At the SevenNet-l3i5+D3(BJ) (machine-learned potential) level, trigonal GaAlAs$_2$ (P3m1, trigonal) shows a volume of 22.9 Å³/atom.